DFT results

## Al3P2As [P-4m2, tetragonal]
GFN1-xTB (tight binding) results
elastic constant C44: 44.57 GPa
Poisson's ratio (Hill average): 0.288
Vickers hardness (empirical estimate): 5.177 GPa
longitudinal speed of sound in a polycrystal: 6.402 km/s
transverse speed of sound in a polycrystal: 3.495 km/s
elastic Debye temperature: 417.5 K

## Ti3ZnC (titanium zinc carbide) [P6_3/mmc, hexagonal]
PET-OMat-S (machine-learned potential) results
elastic constant C44: 51.18 GPa
Poisson's ratio (Hill average): 0.265
longitudinal speed of sound in a polycrystal: 6.241 km/s
transverse speed of sound in a polycrystal: 3.530 km/s
elastic Debye temperature: 481.7 K

## BaSnTe2 (barium tin telluride) [R-3m, rhombohedral]
PET-OMat-S (machine-learned potential) results
elastic constant C44: 28.88 GPa
Poisson's ratio (Hill average): 0.270
longitudinal speed of sound in a polycrystal: 3.217 km/s
transverse speed of sound in a polycrystal: 1.805 km/s
elastic Debye temperature: 176.5 K

## Ir-Cu-Al compound IrCuAl2 [P6_3mc, hexagonal]
MACE-MPA-0 (machine-learned potential) results
elastic constant C44: 36.71 GPa
Poisson's ratio (Hill average): 0.328
longitudinal speed of sound in a polycrystal: 5.088 km/s
transverse speed of sound in a polycrystal: 2.575 km/s
elastic Debye temperature: 350.0 K

## Mn2GeSiAs4 [I-4, tetragonal]
SevenNet-l3i5 (machine-learned potential) results
remark: not the ground state
elastic constant C44: 18.92 GPa
highest zone-centre vibration of the computed cell: 319.3 cm⁻¹
Poisson's ratio (Hill average): 0.400
longitudinal speed of sound in a polycrystal: 4.357 km/s
transverse speed of sound in a polycrystal: 1.782 km/s
elastic Debye temperature: 209.1 K

## SrAl2SnSi [I4mm]
PET-OMAD-S (machine-learned potential) results
remark: doubtful: it relaxed to a cell whose proportions differ from the given one's by over 8%
elastic constant C44: 4.15 GPa
Poisson's ratio (Hill average): 0.416
longitudinal speed of sound in a polycrystal: 3.585 km/s
transverse speed of sound in a polycrystal: 1.356 km/s
elastic Debye temperature: 160.7 K

## HfGaSe (hafnium gallium selenide) [P4/nmm, tetragonal]
MACE-MPA-0 (machine-learned potential) results
elastic constant C44: 62.34 GPa
Poisson's ratio (Hill average): 0.267

## Cd3Hg2SSe4 [R3m, rhombohedral]
SevenNet-l3i5 (machine-learned potential) results
elastic constant C44: 11.92 GPa
Poisson's ratio (Hill average): 0.364
longitudinal speed of sound in a polycrystal: 3.232 km/s
transverse speed of sound in a polycrystal: 1.493 km/s
elastic Debye temperature: 162.0 K